We ran r²SCANh on Li4WO5 (I4) and found that its net magnetization is 0.0 μB per atom.
We ran r²SCAN+D4 on SBr2 (Cc) and found that its net magnetization is 0.0 μB per atom.
We ran DFT-PBEsol on InCoSc2 (#123) (remark: the magnetic order is undecided) and found that its net magnetization is 0.1 μB per atom.
We ran r²SCAN+U on NbMnI5 (#40) and found that its net magnetization is 0.0 μB per atom.
When Al3Fe4Mn3V2 (#164) is calculated with DFT (r2SCAN), the net magnetization is 0.0 μB per atom.
When CaNa2As (#129) is calculated with r²SCAN+rVV10, the net magnetization is 0.0 μB per atom.
When CuTlCs2F6 (#225) is calculated with r²SCAN+rVV10, the net magnetization is 0.0 μB per atom.
When RuScNi2O6 (#146) is calculated with r²SCAN+U, the net magnetization is 0.3 μB per atom.
We ran DFT-PBE on wolframite-type zinc tungstate and found that its net magnetization is 0.0 μB per atom.
When lead aluminate (PbAl2O4) (#40) is calculated with DFT-PBE, the net magnetization is 0.0 μB per atom.
We ran r²SCAN+rVV10 on Cu3LiSe3 (#12) and found that its net magnetization is 0.0 μB per atom.
When FeC2N4H2 (#58) is calculated with DFT (r2SCAN), the net magnetization is 0.0 μB per atom.
We ran r²SCAN+rVV10 on La4C2Cl5 (#10) and found that its net magnetization is 0.0 μB per atom.
When PtSeI (#2) is calculated with rev-vdW-DF2, the net magnetization is 0.0 μB per atom.
We ran r²SCAN+rVV10 on AuCsTeS2 (#15) and found that its net magnetization is 0.0 μB per atom.
When CaIrBO5 (C2/c) is calculated with DFT (r2SCAN), the net magnetization is 0.0 μB per atom.